Computed values

r2SCAN-D4/SMD//B3LYP-D4 predicts that Si–Si bond rupture on H₂O attack in aqueous medium (silicon represented by the cluster Si(SiH$_3$)(OH)$_2$–SiH$_3$) (1 further explicit water, in pure water, an alternative to the lowest path found, direct path with no adduct) (remark: this method missed its lab check) has an effective activation Gibbs energy at 25 °C (maximum rise above the lowest preceding minimum, reactants included) of 111.3 kJ mol⁻¹.
ωB97M-V/C-PCM//B3LYP-D4 gives Ge(OH)$_3$–OGe(OH)$_3$ + H$_3$O⁺(aq) (Ge–O acid hydrolysis, GeO$_2$ cluster model) (1 further explicit water, etchant at 1 mol/L, associative path) (remark: this method missed its lab check; with so few waters the barrier may be far off) an effective activation Gibbs energy at 25 °C (maximum rise above the lowest preceding minimum, reactants included) of 49.1 kJ mol⁻¹ and a log10 k (Eyring, per bond, k in s⁻¹, 25 °C, 1 M etchant) of 4.2.
LC-ωPBE-D3(BJ)/SMD//B3LYP-D4 predicts that F⁻-mediated splitting of AlCl2(H2O)-NHAl(OH)2(H2O) (AlN model cluster) at its Al–N bond under aqueous conditions (3 further explicit waters, etchant at 1 mol/L, a path on which the metal first binds the new group) (remark: this method missed its lab check; the metal has fewer neighbors than in many solids, so may react far more easily than its film; the metal may hold too few waters; ωB97M-V's barriers on metals are below measured ones; forms with a further bridge, which can be much lower, were left out) has an effective activation Gibbs energy at 25 °C (maximum rise above the lowest preceding minimum, reactants included) of 59.8 kJ mol⁻¹ and a log10 k (Eyring, per bond, k in s⁻¹, 25 °C, 1 M etchant) of 2.3.
r2SCAN-D4/SMD//B3LYP-D4 predicts that Si(GeH$_3$)$_2$(OH)–GeH$_3$ + H$_3$O⁺(aq) (Si–Ge acid hydrolysis, SiGe cluster model) (3 extra explicit H2O, [etchant] = 1 M, direct route, no adduct) (remark: this method missed its lab check; probably too high, as the hydronium must stay beside the bond; ωB97M-V's barriers for Ge and SiGe are far above those from measured etch rates) has an effective activation Gibbs energy at 25 °C (maximum rise above the lowest preceding minimum, reactants included) of 137.9 kJ mol⁻¹ and a log10 k (Eyring, per bond, k in s⁻¹, 25 °C, 1 M etchant) of -11.4.
LC-ωPBE-D3(BJ)/SMD//B3LYP-D4 gives the aqueous cleavage of the Si-O bond of Si(OSiH3)2(OH)-OH (a cluster model of SiO2) by H3PO4 with H3O⁺ (3 further explicit waters, etchant at 1 mol/L, its parts already together, an alternative to the lowest path found, associative path) (remark: this method missed its lab check) an effective activation Gibbs energy at 25 °C (maximum rise above the lowest preceding minimum, reactants included) of 66.6 kJ mol⁻¹.
r2SCAN-D4/SMD//B3LYP-D4 predicts that HF$_2$⁻-mediated Si–O bond breaking with NH$_4$⁺ participation in the SiO$_2$ model compound Si(OSiH$_3$)(OH)$_2$-OH in water (3 additional explicit water molecules, 1 M preassociated etchant, associative pathway) (remark: this method missed its lab check) has an effective activation Gibbs energy at 25 °C (maximum rise above the lowest preceding minimum, reactants included) of 37.9 kJ mol⁻¹ and a common logarithm of the transition-state theory (TST) rate per bond per second with 1 molar pre-associated etchant at 25 °C of 6.1.
ωB97M-V/SMD//B3LYP-D4 gives the aqueous reaction of OH⁻ and N(CH$_3$)$_4$⁺ with Si(NH$_2$)F$_2$-NHSiH$_3$ (a model cluster for Si3N4) that breaks the Si–N bond (3 additional explicit water molecules, 1 M preassociated etchant, alternative associative pathway, not the lowest path found) (remark: this method missed its lab check; ωB97M-V's Si-N barriers are far below those from measured etch rates) an effective activation Gibbs energy at 25 °C (maximum rise above the lowest preceding minimum, reactants included) of 61.1 kJ mol⁻¹.
ωB97M-V/SMD//B3LYP-D4 predicts that the aqueous cleavage of the Si-Si bond of SiF3-Si(SiH3)(GeH3)2 (a cluster model of SiGe) by HF (3 further explicit waters, etchant at 1 mol/L, associative path) (remark: this method missed its lab check; B3LYP-D4 and ωB97M-V disagree, so the saddle may be misplaced; a lower path may exist) has an effective activation Gibbs energy at 25 °C (maximum rise above the lowest preceding minimum, reactants included) of 83.3 kJ mol⁻¹, a log10 k (Eyring, per bond, k in s⁻¹, 25 °C, 1 M etchant) of -1.8 and an Eyring log(k$_2$/M⁻¹ s⁻¹) per bond at 25 °C and infinite dilution of -1.8.
ωB97M-V/SMD//B3LYP-D4 gives F⁻-induced Ge–Si bond scission in the SiGe model cluster GeH$_2$F-SiH$_3$ in water (3 extra explicit H2O, [etchant] = 1 M, associative alternative to the lowest pathway found) (remark: this method missed its lab check; rough, as a constrained structure stands in for a saddle; ωB97M-V's barriers for Ge and SiGe are far above those from measured etch rates) an effective activation Gibbs energy at 25 °C (maximum rise above the lowest preceding minimum, reactants included) of 145.0 kJ mol⁻¹.
ωB97M-V/SMD//B3LYP-D4 predicts that the aqueous cleavage of the Si-O bond of Si(OH)2F-OH by HO2⁻ (keeping its O-O bond) (3 additional explicit water molecules, 1 M etchant, associative mechanism) (remark: this method missed its lab check) has an effective activation Gibbs energy at 25 °C (maximum rise above the lowest preceding minimum, reactants included) of 58.0 kJ mol⁻¹, a log10 k (Eyring, per bond, k in s⁻¹, 25 °C, 1 M etchant) of 2.6 and an Eyring log(k$_2$/M⁻¹ s⁻¹) per bond at 25 °C and infinite dilution of 6.4.
LC-ωPBE-D3(BJ)/SMD//B3LYP-D4 gives the aqueous silicon oxynitride etch step in which water breaks the Si-N bond of the model cluster Si(OSiH$_3$)$_3$-NHSiH$_3$ with the help of NH$_3$ (3 additional explicit water molecules, 1 M etchant, associative mechanism) (remark: this method missed its lab check; ωB97M-V's Si-N barriers are far below those from measured etch rates) an effective activation Gibbs energy at 25 °C (maximum rise above the lowest preceding minimum, reactants included) of 54.9 kJ mol⁻¹ and a log10 k (Eyring, per bond, k in s⁻¹, 25 °C, 1 M etchant) of 3.2.
ωB97M-V/C-PCM//B3LYP-D4 predicts that the aqueous cleavage of the Zn-O bond of Zn(OH)(H2O)2-OZn(OH)(H2O)2 (a cluster model of an oxide of In, Ga, Zn or Sn, such as IGZO or ITO) by two HF (3 additional H2O treated explicitly, pre-associated etchant at 1 mol dm⁻³, initial addition of the new group to the metal as an alternative to the lowest route found) (remark: this method missed its lab check; the metal has fewer neighbors than in many solids, so may react far more easily than its film; the metal may hold too few waters; ωB97M-V's barriers on metals are below measured ones; forms with a further bridge, which can be much lower, were left out) has an effective activation Gibbs energy at 25 °C (maximum rise above the lowest preceding minimum, reactants included) of 53.6 kJ mol⁻¹.
ωB97M-V/C-PCM//B3LYP-D4 gives Si-H cleavage, Si(GeH$_3$)$_3$-H cluster for SiGe, F⁻ with NH$_4$⁺, aqueous (3 additional explicit water molecules, 1 M preassociated etchant, associative pathway) (remark: this method missed its lab check) an effective activation Gibbs energy at 25 °C (maximum rise above the lowest preceding minimum, reactants included) of 107.9 kJ mol⁻¹ and a common logarithm of the transition-state theory (TST) rate per bond per second with 1 molar pre-associated etchant at 25 °C of -6.1.
r2SCAN-D4/SMD//B3LYP-D4 predicts that the splitting of Sc(OH)F(H$_2$O)-OSc(OH)$_2$(H$_2$O) (Sc$_2$O$_3$ model cluster) at the Sc–O bond by H$_2$O$_2$ (its O–O bond remaining unbroken) under aqueous conditions (explicit solvation by 3 extra H2O, etchant conc. 1 M, alternate mechanism to the lowest found, via initial addition of the new ligand to the metal) (remark: this method missed its lab check; a structure keeps a stray imaginary mode; the metal has fewer neighbors than in many solids, so may react far more easily than its film; the metal may hold too few waters; ωB97M-V's barriers on metals are below measured ones; forms with a further bridge, which can be much lower, were left out) has an effective activation Gibbs energy at 25 °C (maximum rise above the lowest preceding minimum, reactants included) of 40.5 kJ mol⁻¹.
ωB97M-V/C-PCM//B3LYP-D4 gives the aqueous cleavage of the Ge-O bond of GeF3-OSiH3 (a cluster model of SiGe's oxide) by acid hydrolysis with H3O⁺ (3 further explicit waters, etchant at 1 mol/L, associative path) (remark: this method missed its lab check) an effective activation Gibbs energy at 25 °C (maximum rise above the lowest preceding minimum, reactants included) of 56.0 kJ mol⁻¹ and a log10 k (Eyring, per bond, k in s⁻¹, 25 °C, 1 M etchant) of 3.0.
r2SCAN-D4/SMD//B3LYP-D4 predicts that the aqueous In(OH)$_2$(H$_2$O)-PH$_2$ + HF reaction (In–P cleavage, InP cluster model) (1 further explicit water, etchant at 1 mol/L, an alternative to the lowest path found, a path on which the metal first binds the new group) (remark: this method missed its lab check; the metal has fewer neighbors than in many solids, so may react far more easily than its film; the metal may hold too few waters; ωB97M-V's barriers on metals are below measured ones) has an effective activation Gibbs energy at 25 °C (maximum rise above the lowest preceding minimum, reactants included) of 82.2 kJ mol⁻¹.